Simulation summary

Formula  Symmetry  System  Functional  Remark  me* [m0]
CaInI3  P21/m, no. 11  -  vdW-DF3-opt1  -  0.62
C2H6N10O2  P-1, no. 2  -  r2SCAN+D3(BJ)  doubtful: two programs disagree under rVV10  4.51
CI3F  Pnma  at 6 GPa  rVV10  doubtful  0.98
Al2PSb  I-42d  -2.4% uniaxial strain along [100]  HSE  -  0.33
RbAuC2  P42/mmc, no. 131  -  GGA-PBEsol  -  0.31
Rn  Fm-3m, no. 225  -  MN15-L  -  0.39
tetragonal calcium titanium trioxide  -  uniaxial strain ∥ [001]: -2.25%, transverse dimensions constant  GGA-PBEsol  doubtful  0.71
Mg2SnO4  C2/m  -0.75% uniaxial strain along [100]  r²SCAN  -  0.32